Simulation summary

AlSbSe4 in No. 12, neutral selenium interstitial, 36-atom host supercell, chemical potentials taken from the elemental phases
functional: MACE-MPA-0 (machine-learned potential)
remark: doubtful: it includes the strain energy of another functional's geometry
formation energy E_f: 0.35 eV

La4PtSeS2 in P2/m, neutral S vacancy (site 2 of 2), 32-atom cell, from the pure elements
functional: MACE-MPA-0 (machine-learned potential)
formation energy E_f: 4.26 eV